Calculated properties

gas-phase dissociative electron attachment e⁻ + MoCp2H → MoCpH + Cp⁻ by ωB97M-V//ωB97X-D3(BJ) (remark: not checked against measurements; a ground state's spin is unsure) → thermochemical threshold energy at 0 K 3.15 eV
RuO⁺ + H + 2e⁻ channel in electron ionization of gaseous Ru(O)H by ωB97M-V//ωB97X-D3(BJ) (remark: not checked against measurements; a ground state's spin is unsure) → thermochemical threshold energy at 0 K 11.12 eV